Computed values

When MoCl5 adsorbed on a full inhibitor layer of aniline (bound by aniline → C6H6N* + ½ H2; 3.0 per nm²), less one molecule per cell, on pristine Rh(111) (0.99 nm² surface unit cell) is calculated with rev-vdW-DF2//r²SCAN+rVV10 (remark: not checked against measurements; its electronic state is in doubt; r2SCAN+rVV10's magnetism here may be an artefact), the molecular ΔE_ads (negative for binding) is -2.49 eV.
We ran transition-state theory on r²SCAN+rVV10 on the reaction Ru(EtCp)2 → C14H17Ru* + H* (by C-H scission, on the surface's metal atoms; Ru(EtCp)2 = bis(ethylcyclopentadienyl)ruthenium) at a full inhibitor layer of benzaldehyde (bound by benzaldehyde → benzaldehyde*; 2.2 per nm²), less one molecule per cell, on bare TiN(100) (1.78 nm² cell, gas at 10 Pa) (remark: not checked against measurements; a higher saddle may lie on the way; assumes that the H is carried off; its electronic state is in doubt; no saddle was found; other bonds change too; the products lie above the transition state; with estimated vibrations) and found that its log10 of the net rate per site in s⁻¹ at 150 °C, ignoring competing reactions is 3.6, its log10 of the net rate per site in s⁻¹ at 250 °C, ignoring competing reactions is 4.1 and its log10 of the net rate per site in s⁻¹ at 350 °C, ignoring competing reactions is 3.9.
When the reaction [C4H9S]* + Ru(tmm)(CO)3 → [C4H9S]Ru(tmm)(CO)2* + CO (Ru(tmm)(CO)3 = tricarbonyl(trimethylenemethane)ruthenium) at a full inhibitor layer of butanethiol (bound by BuSH + OH* → C4H9S* + H2O; 5.8 per nm²), less one molecule per cell, on La2O3(0001) (hexagonal, hydroxylated, 10.0 OH/nm²) (A = 1.20 nm², P = 10 Pa) is calculated with transition-state theory on HSE06-D3(BJ)//r²SCAN+rVV10 (remark: not checked against measurements; a higher saddle may lie on the way; a spectator ligand has slipped on or left its metal; an unconfirmed saddle; other bonds change too; the slab has a lower form; the surface has many forms, and lower ones may exist; with estimated vibrations), the log10 of the net rate per site in s⁻¹ at 150 °C, ignoring competing reactions is -34.7, the log10 of the net rate per site in s⁻¹ at 250 °C, ignoring competing reactions is -28.3 and the log10 of the net rate per site in s⁻¹ at 350 °C, ignoring competing reactions is -24.0.
When the reaction N-H* + CCTBA → N-Co2(CO)6(C6H10·H)* (with further changes of bonds; CCTBA = dicobalt hexacarbonyl tert-butylacetylene) on amorphous Si3N4 with 4.3 NH2 and 4.3 NH per nm² (1.16 nm² cell, gas at 10 Pa) is calculated with transition-state theory on optB88-vdW//r²SCAN+rVV10 (remark: r2SCAN+rVV10 missed its lab check on sticking probabilities; a higher saddle may lie on the way; a lower path may exist; a lower, reacted state exists; its edge-sharing tetrahedra may be unusually reactive; one patch of a glass that a learned potential made; the slab has a lower form; with estimated vibrations), the log10[k(250 °C)/s⁻¹] for the adsorbed precursor state reacting is -6.4.